Calculated properties

| Crystal | Symmetry | Case | Theory | Remark | Adsorption energy per H atom (against ½ H2, negative if bound, without zero-point energy) [eV] |
|---|---|---|---|---|---|
| Si2Ti | Fddd | unsupported 0.64-nm-thick nanosheet with (001) faces, made, cell axes a, b, c in order of increasing length, atomic layers: 3, adsorbate: ordered atomic H on the top side, areal density: 5.1 atoms/nm² | RPBE on rescaled r2SCAN geometries | not checked against measurements | -0.06 |
| AlNi | Pm-3m | unsupported 0.74-nm-thick nanosheet with (111) faces, made, 9 atomic planes, Al termination on each side, ordered H adsorption on the top surface at 7.1 atoms nm⁻² | r2SCAN | not checked against measurements | -0.41 |